DFT-PBE predicts that MgVAs [Fmm2] (remark: doubtful: it includes the strain energy of another functional's geometry) has a ΔE_f of -0.12 eV per atom.